Simulation summary

Compound  System  Functional  Remark  Result
reaction Rh(acac)3(g) + 15/16 Si2H6(g) → Rh(s) + 15/8 SiH3OC(CH3)(CHC(CH3)(O))(g) + 9/8 CHCOH(g) + 1.406 C2H4(g) + 9/16 CO2(g)  acac: acetylacetonate  optB88-vdW//rev-vdW-DF2  this method missed its lab check, putting depositions too far uphill  reaction energy (electronic) 3.54 eV; free energy change of the reaction at 200 °C, 1 bar of each gas 0.75 eV; free energy change of the reaction at 300 °C, 1 bar of each gas 0.22 eV; free energy change of the reaction at 400 °C, 1 bar of each gas -0.30 eV
Si(110) surface with all other sites capped by H  band of the rock of CH3 bonded to Si (mixed with the wag of SiH2 bonded to C and Ge; 2 modes per cell) at the reacting site after the step SiH3CH3(g) → SiH2CH3* + H* (at two bonded surface atoms (bare Ge and bare Ge)), 1.3 nm² surface cell  r2SCAN+rVV10  the product may have lower forms  fraction of the band's vibrational character from the assigned motion 60 %